First-principles data

## rutile GeO₂ (space group P4₂/mnm), germanium vacancy defect (VGe), charge 0, spin 1, about Cs symmetry, nucleus: Ge with 6 O at 1.73 to 2.17 Å, 2.96 Å from the atom with the most spin
DD-PBE0 on HSE06 geometries results
remark: a lower, rearranged state exists; the state is in doubt; the ground state is unsure
C_Q(⁷³Ge): 55.3 MHz
spin density integrated over the atom's Voronoi cell: 0.006 electrons